DFT results

We ran r²SCAN+DMFT at 600 K with a fixed double counting on Mn2GeN3 (Cmc21, #36) (double counting: fixed, bands: r2scan, kelvin: 600) and found that its resistivity's change with a tenth of the assumed scattering rate is 3 %, its paramagnet's power factor at 600 K by DMFT is 0.8 μW/(cm K²) and its paramagnet's electronic thermal conductivity at 600 K by DMFT is 2.9 W/(m K).
When Co7Si12O24Cl14 (P-3, #147) is calculated with r²SCAN+U+rVV10, the density is 2.80 g/cm³ and the energy above competing phases is 34 meV/atom.
When BaSr2UO6 (Pc) is calculated with DFT-HSE06, the calculated band gap is 4.24 eV.
We ran DFT-r2SCAN on the (101) surface plane of VMoH4 (P4/mmm, #123) and found that its surface energy is 1.23 J/m².
We ran Boltzmann equation in r²SCAN+rVV10 on CdZnAs4 (F222) (temperature: 300) and found that its mean lattice thermal conductivity at 300 K by the Boltzmann equation in r2SCAN is 3.85 W/(m K), its lattice thermal conductivity in its worst direction at 300 K by the Boltzmann equation in r2SCAN is 3.16 W/(m K), its ratio of the best direction's lattice thermal conductivity to the worst's at 300 K by the Boltzmann equation in r2SCAN is 1.53, its mean width of the phonons, as a share of their frequency, at 300 K by the Boltzmann equation in r2SCAN is 1.93 % and its share of the lattice thermal conductivity that is tunnelling between modes at 300 K by the Boltzmann equation in r2SCAN is 2.50 %.
We ran DFT-HSE06 on YAgCu4O8 (I-4, #82) and found that its calculated band gap is 1.26 eV.
We ran r²SCAN, from the optical spectrum on CaLa4O6 (C2/m, #12) and found that its plasma energy of the free electrons is 2.38 eV.
When Cu2AlO3 (Pmmn) is calculated with HSE06, on the structure from r²SCAN+U+rVV10, the electronic permittivity is 6.99.
When Au3Sn2Ge3As6 (I-43m, #217) (start: HSE06) is calculated with G0W0@HSE06, the least direct gap by G0W0 from HSE06 is 0.27 eV and the excess of the least direct gap over the band gap by G0W0 from HSE06 is 0.00 eV.
We ran r²SCAN+rVV10 on Si2TeS3 (P21) and found that its lattice thermal conductivity along a at 300 K by the Boltzmann equation in r2SCAN is 5.03 W/(m K), its lattice thermal conductivity along b at 300 K by the Boltzmann equation in r2SCAN is 2.31 W/(m K), its lattice thermal conductivity along c at 300 K by the Boltzmann equation in r2SCAN is 0.86 W/(m K), its free path beyond which half of the heat is carried at 300 K by the Boltzmann equation in r2SCAN is 34.6 nm, its mean lattice thermal conductivity with one isotope of each element at 300 K by the Boltzmann equation in r2SCAN is 2.76 W/(m K) and its share of the heat-carrying phonons' scattering that is by four-phonon collisions at 300 K by the Boltzmann equation in r2SCAN is 9.4 %.
We ran r²SCAN, for the best-conducting or the mean polarisation on Sc5Hf2N7 (C2/m, #12) and found that its energy of the lowest plasmon for the best-conducting or the mean polarisation is 1.98 eV.
When LiAgIn2Te4 (P2221, #17) is calculated with DFT-r2SCAN, the density is 5.26 g/cm³, the energy above competing phases is 0 meV/atom and the cohesive energy is 2.87 eV/atom.
We ran DFT-r2SCAN on MgNi3B2 (Cccm, #66) and found that its plasma energy in r2SCAN is 3.28 eV, its resistivity at 300 K of a square wire 8 nm wide in r2SCAN is 27.0 μΩ cm, its phonon-limited resistivity at 77 K by Ziman's formula in r2SCAN is 2.58 μΩ cm, its Drude lifetime of the electrons at 300 K in r2SCAN is 18.6 fs, its rise of the phonon-limited resistivity with temperature at 300 K is 0.430 % per K and its ratio of the highest to the lowest resistivity by direction in r2SCAN is 2.70.
We ran DFT-HSE06 on Ra2Pb (Fm-3m, #225) and found that its formation energy is -0.48 eV per atom.
We ran HSE06+D3 on HgAs2 (P-3m1, #164) and found that its volume is 24.1 Å³ per atom.
When Mg2Al2B6O (R-3m, #166) is calculated with DFT-r2SCAN, the volume is 8.8 Å³ per atom.
We ran r²SCAN+rVV10 on Ag3Cd3Ga11Te20 (P1) and found that its net magnetic moment is 0.00 μB per atom.
We ran DFT-r2SCAN on PaTcGe (Pnma, #62) and found that its density is 11.83 g/cm³, its cohesive energy is 6.05 eV/atom and its states at Fermi level is 0.691 per eV per atom.
We ran the Boltzmann equation for a metal (on r²SCAN's electron-phonon coupling, with PBEsol's spin-orbit correction) on PtBi3 (Im-3) and found that its mean free path of electrons at 300 K in r2SCAN, with any correction for spin-orbit coupling is 2.6 nm, its phonon-limited resistivity at 300 K in r2SCAN, with any correction for spin-orbit coupling is 154.59 μΩ cm, its resistivity at 300 K of a square wire 8 nm wide in r2SCAN, with any correction for spin-orbit coupling is 180.2 μΩ cm, its Drude lifetime of the electrons at 300 K is 6.0 fs, its ratio of the highest to the lowest resistivity by direction in r2SCAN, with any correction for spin-orbit coupling is 1.00 and its phonon-limited resistivity at 300 K along the best direction in r2SCAN, with any correction for spin-orbit coupling is 154.59 μΩ cm.
We ran DFT-r2SCAN on Ta4V2C (Fd-3m) and found that its bulk modulus is 219 GPa.
We ran DFT-r2SCAN on the (010) surface plane of CaB2C14 (Cmm2, #35) and found that its surface energy is 0.44 J/m².
We ran Boltzmann equation in r²SCAN+rVV10, with Ag's mass set to 197 on AgCuBeSnTe4 (I-4) (temperature: 300, mass of: Ag, mass: 197.0) and found that its mean lattice thermal conductivity at 300 K by the Boltzmann equation in r2SCAN, with one element's mass changed is 3.23 W/(m K), its lattice thermal conductivity in its best direction at 300 K by the Boltzmann equation in r2SCAN, with one element's mass changed is 3.41 W/(m K), its lattice thermal conductivity in its worst direction at 300 K by the Boltzmann equation in r2SCAN, with one element's mass changed is 2.86 W/(m K), its ratio of the best direction's lattice thermal conductivity to the worst's at 300 K by the Boltzmann equation in r2SCAN, with one element's mass changed is 1.19, its mean lattice thermal conductivity with one isotope of each element at 300 K by the Boltzmann equation in r2SCAN, with one element's mass changed is 3.26 W/(m K) and its mean width of the phonons, as a share of their frequency, at 300 K by the Boltzmann equation in r2SCAN, with one element's mass changed is 1.85 %.
When CsRbLuGaO4 (I-4, #82) is calculated with r²SCANh, the volume is 19.4 Å³ per atom.
When Sc2TiNb2In (P4/mmm) is calculated with DFT-PBEsol, the density is 6.11 g/cm³, the energy above competing phases is 112 meV/atom and the states at Fermi level is 0.89 per eV per atom.